First-principles data

r2SCAN run on GaOF (P41212) finished: electron density of states mass = 0.37 m_e, effective density of conduction states at 300 K = 5.7e+18 per cm³, distance to the next conduction band = 4.59 eV, hole mass = 3.5 m_e, hole density of states mass = 3.8 m_e, effective density of valence states at 300 K = 1.9e+20 per cm³